crystal, space group, system, theory, energy relative to the unstrained cell [meV/atom], "mean in-plane stress, positive in tension [GPa]"
In₄GaP₄Bi, R3m, "ε_biax = -3% in the (0001) plane, all other strains zero", PET-MAD-S 1.6 (machine-learned potential), 21.66, -4.591